Computed values

low-density non-crystalline InGaZnO4 (mass density 5.24 g/cm³), undefected host, quenched structure no. 1 / HSE06 ΔSCF on r2SCAN geometries (remark: such values missed their lab check; a learned potential made the glass) / avg. O 1s − In 3d BE separation shift (sample minus In2O3 crystal) 0.09 eV / Δ(ΔBE) vs. crystalline β-Ga2O3 (mean O 1s BE minus mean Ga 2p BE) -0.28 eV / avg. O 1s − Zn 2p BE separation shift (sample minus ZnO crystal) -0.40 eV
amorphous indium-gallium oxide (2:1 In:Ga), undefected host, quenched structure no. 2 / LAK ΔSCF on r2SCAN geometries (remark: such values missed their lab check; a learned potential made the glass) / avg. O 1s − In 3d BE separation shift (sample minus In2O3 crystal) -0.01 eV / Δ(ΔBE) vs. crystalline β-Ga2O3 (mean O 1s BE minus mean Ga 2p BE) -0.38 eV
amorphous In-Ga-Zn oxide (In:Ga:Zn = 2:1:1), defect-free, quenched sample 6 / HSE06 ΔSCF on r2SCAN geometries (remark: such values missed their lab check; a learned potential made the glass) / avg. O 1s − In 3d BE separation shift (sample minus In2O3 crystal) 0.07 eV / Δ(ΔBE) vs. crystalline β-Ga2O3 (mean O 1s BE minus mean Ga 2p BE) -0.34 eV / avg. O 1s − Zn 2p BE separation shift (sample minus ZnO crystal) -0.48 eV
amorphous In-Ga-Zn-O (In:Ga:Zn = 1:1:4), no defects / r2SCAN ΔSCF (remark: such values missed their lab check; a learned potential made the glass) / change in the mean binding-energy difference O 1s less In 3d (relative to crystalline In2O3, highest of 4 quenched samples) 0.20 eV / run-to-run scatter (1σ, 4 melt-quench runs) of the change in average ΔEB(O 1s − In 3d) 0.07 eV / change in the mean binding-energy difference O 1s less Zn 2p (relative to crystalline ZnO, mean over 4 quenched samples) -0.30 eV / change in the mean binding-energy difference O 1s less Zn 2p (relative to crystalline ZnO, lowest of 4 quenched samples) -0.37 eV / change in the mean binding-energy difference O 1s less Zn 2p (relative to crystalline ZnO, highest of 4 quenched samples) -0.15 eV / run-to-run scatter (1σ, 4 melt-quench runs) of the change in average ΔEB(O 1s − Zn 2p) 0.1 eV